DFT (r2SCAN) predicts that interstitial H near the interface of amorphous SiO2 on β-Ga2O3(010) (1.6 Å into the amorphous SiO2 from interface 2, bonded to 1 O at charge +1, bonded to 1 Ga at charge -1) (remark: one site in one model; a metastable level in HSE06; includes a wider rearrangement of the stack; the H stays a proton, with its electrons on the stack's own atoms; its depth differs with its charge; the same calculation in HSE06 missed its lab check) has a transition level above valence band of β-Ga2O3 (0/-1) of 1.40 eV.
HISS predicts that C on O's site with added H near the interface of amorphous Al2O3 on β-Ga2O3(-201) (distance into β-Ga<sub>2</sub>O<sub>3</sub> from interface 1: 0.8 Å) (remark: one site in one model; a metastable level in HSE06; the passivant doesn't stay bonded at the defect; the defect moves or rebonds away from this site; includes a wider rearrangement of the stack; an unsure charge correction; the same calculation in HSE06 missed its lab check) has a transition level above valence band of β-Ga2O3 (+6/+5) of 1.79 eV.